Simulation summary

| Compound | Space group | System | Functional | Remark | Result |
|---|---|---|---|---|---|
| Pt₃Ti₂ZrSi₃ | P3m1 | Al(Si) (site 1 of 3), substituted fraction x = 1/12 | BEEF-vdW | - | substitutional energy 0.55 eV |
| NbTaO₅ | P2₁/m | N(O) (next to 3 Nb), N doping level: 5% | r²SCAN | - | cell length a 3.906 Å; b 3.854 Å; unit-cell edge length c 13.02 Å; average distance from the impurity site to the 3 nearest atoms 2.107 Å; relative variation of the volume per atom 0.491 % |
| Al₂Ga₄PSb₄As | P1 | - | HSE06 | - | mean atomic volume 26.3 A^3/atom |
| VCoSi | P63mc | (11-20) surface, 7.7 Å film | rVV10 | doubtful: it includes the strain energy of another functional's geometry | surface energy per unit area 2.67 J/m² |